First-principles data

At the RPBE//rev-vdW-DF2 level, CH2 adsorbed on the (110) facet of Mo5Si3 with Si as the terminating layer (remark: the same calculation in rev-vdW-DF2 missed its lab check) shows a formation energy (against CH4(g) and H2(g)) of 0.92 eV.
At the r2SCAN-D4//PBE0-D3(BJ) level, the gas-phase reaction InHEt2 → InEt2 + H (remark: not checked against measurements) shows a bond dissociation enthalpy at 298 K of 280.9 kJ/mol.
At the rev-vdW-DF2//r2SCAN+rVV10 level, the reaction N-H* + ZnEt2 → N-ZnEt* + C2H6 (first ligand exchange) on β-phase Si3N4(0001) with surface group densities of 6.0 nm⁻² (NH2) and 6.0 nm⁻² (NH) (1.50 nm² surface cell) (remark: not checked against measurements) shows an adsorption energy before reaction (negative if bound) of -0.52 eV, a reaction energy (from the separated reactants to the separated products) of -0.85 eV, a reaction energy (from the separated reactants to the separated products, at the best site found) of -1.03 eV, a reaction energy (from the separated reactants to the adsorbed products, before desorption) of -1.06 eV and a desorption energy of the gaseous product of 0.21 eV.
At the r2SCAN level, an In atom (bonded to 5 O; to 6 O without the defect; 2.37 Å from the defect) at an O vacancy (charge 0; the missing O was bonded to 4 In; nearest metals In at 1.7 Å, In at 2.1 Å, In at 2.2 Å, In at 2.4 Å and Ga at 3.4 Å) in amorphous mixed oxide of indium, gallium and zinc in the atomic proportions 3:1:2 (remark: not checked against measurements; a learned potential made the glass; includes a lasting rearrangement of the glass; with the core hole its sign may differ) shows an initial-state In 1s binding-energy shift (relative to its element's mean in the defect-free film) of 0.30 eV and an initial-state In 1s binding-energy shift (relative to the same atom without the defect) of 0.09 eV.
At the r2SCAN level, an O atom (bonded to 2 In, 1 Ga and 1 Zn; 3.15 Å from the defect) at an O vacancy (charge +2; the missing O was bonded to 1 In, 1 Ga and 2 Zn; nearest metals Zn at 1.7 Å, In at 2.3 Å, Ga at 2.5 Å, Zn at 3.1 Å and Zn at 3.3 Å) in amorphous mixed oxide of indium, gallium and zinc in the atomic proportions 1:1:2 (remark: not checked against measurements; a learned potential made the glass; includes a lasting rearrangement of the glass; without the cell's charged background, about 0.2 eV higher per unit of positive charge; with the core hole its sign may differ) shows an initial-state O 1s binding-energy shift (relative to its element's mean in the defect-free film) of -0.08 eV and an initial-state O 1s binding-energy shift (relative to the same atom without the defect) of 0.51 eV.
According to CCSD(T)//ωB97X-D3(BJ), gaseous Si2 (name: disilicon) has an adiabatic ionization energy of 7.86 eV and an adiabatic electron affinity of 2.12 eV.
At the transition-state theory on rev-vdW-DF2//r2SCAN+rVV10 level, the reaction SiH4 → SiH3* + H* on bare Ru(0001) surface (supercell area 1.01 nm², p_gas = 10 Pa) (remark: this method missed its lab check on sticking probabilities; a lower, reacted state exists; an upper limit; no saddle was found) shows a log10 of the reaction probability per collision (250 °C) of 0.0.
According to transition-state theory on rev-vdW-DF2//r2SCAN+rVV10, the reaction MoCl5 → MoCl4* + Cl* at a full inhibitor layer of 1-hexyne (bound by BuCCH → C6H9* + ½ H2; 5.4 per nm²), less one molecule per cell, on bare W(110) (1.48 nm² cell, gas at 10 Pa) (remark: not checked against measurements; an unconfirmed saddle; other bonds change too; the adsorbed precursor is ionized, so this holds only at about one per cell; the inhibitors move aside, over an unknown barrier; the top may be a constrained point on the way into the layer; with estimated vibrations) has a Arrhenius activation energy of the reaction from the adsorbed state (400 °C) of 0.18 eV, a log10 of the rate constant of the reaction from the adsorbed state in s⁻¹ (400 °C) of 10.1 and a log10 of the forward rate per site in s⁻¹, ignoring the reverse reaction (400 °C) of 1.6.
At the r2SCAN-D4//ωB97X-D3(BJ) level, the gas-phase dissociative ionization e⁻ + Cu(nacnac)(CO) → Cu(nacnac)⁺ + CO + 2 e⁻ (nacnac: N,N'-dimethyl-2,4-pentanediiminato) (remark: not checked against measurements) shows a thermochemical threshold energy at 0 K of 8.49 eV.
At the r2SCAN-D4/SMD//B3LYP-D4 level, Si–O bond cleavage in Si(OH)2F-OSi(OH)3 (SiO2 cluster model) by acetic acid in aqueous solution (3 additional explicit H₂O, etchant at 1 mol L⁻¹, associative reaction path) (remark: this method missed its lab check) shows a Gibbs energy of the product complex relative to the separated reactants (25 °C) of 33.8 kJ/mol.
At the B3LYP-D4/C-PCM level, the wet-etch step in which HCl in water breaks the Y-O bond of the Y2O3 cluster model Y(OH)2(H2O)-OY(OH)2(H2O) (pathway with the new ligand coordinating to the metal first, 3 additional explicit waters, preformed etchant complex at 1 mol/L) (remark: this method missed its lab check; the metal has fewer neighbors than in many solids, so may react far more easily than its film; the metal may hold too few waters; ωB97M-V's barriers on metals are below measured ones; forms with a further bridge, which can be much lower, were left out) shows a Gibbs energy rise at 25 °C (between the two points that set ωB97M-V's barrier) of 51.0 kJ/mol.
At the transition-state theory with Eckart tunneling on ωB97M-V//ωB97X-D3(BJ) level, the gas-phase protolysis Pt(acac)2 + HCl → Pt(acac)Cl + Hacac (Hacac: acetylacetone (enol), acac: acetylacetonate) (remark: this method missed its lab check on rates) shows a log10 of the reaction probability per collision (100 °C, high-pressure limit) of -18.6, a log10 of the reaction probability per collision (200 °C, high-pressure limit) of -15.4, a log10 of the reaction probability per collision (300 °C, high-pressure limit) of -13.4 and a log10 of the reaction probability per collision (400 °C, high-pressure limit) of -11.9.
According to r2SCAN-D4//ωB97X-D3(BJ), the protolysis reaction NbCl5(g) + CH3CH(CH3)OH(g) → Nb(CH3CH(CH3)O)Cl4(g) + HCl(g) (remark: the same calculation in ωB97M-V missed its lab check on activation energies) has an activation enthalpy at 298 K (from separated reactants, singlet path) of -23.1 kJ/mol.
At the HSE06 ΔSCF on r2SCAN+rVV10 geometries level, a Si atom (in C3H9Si; bonded to 3 C, and to O of the surface) of the adsorbed product of the step O-H* + SiMe3(NMe2) → O-SiMe3* + HNMe2 on hydroxylated α-quartz SiO2(0001) (9.7 geminal OH/nm²) (0.70 nm⁻² coverage) (remark: its lab check passed, but had no case like this; the product may have lower forms) shows a core-level Si 2p3/2 binding energy (from the vacuum level of the adsorbate-free surface, calibrated to one measured line) of 106.58 eV and a core-level Si 2p3/2 binding-energy shift (relative to the substrate's own line) of -2.15 eV.
According to CCSD(T)//ωB97X-D3(BJ), the Sr⁺ + S + 2e⁻ channel of gas-phase SrS electron ionization (remark: not checked against measurements) has a thermochemical threshold energy at 0 K of 9.00 eV.
At the r2SCAN level, cation-codoped polar orthorhombic HfO2 containing Si (3.12% of cation sites) and Sn (3.12% of cation sites) (fully relaxed (zero stress), one Hf30SiSnO64 SQS realization, single ferroelectric domain, Voigt axes 1 ∥ long lattice vector and 3 ∥ P counted from fluorite) (remark: not checked against measurements) shows an elastic constant C11 of 290 GPa, an elastic constant C22 of 381 GPa, an elastic constant C33 of 388 GPa, an elastic constant C23 of 122 GPa, an elastic constant C13 of 73 GPa and an elastic constant C12 of 105 GPa.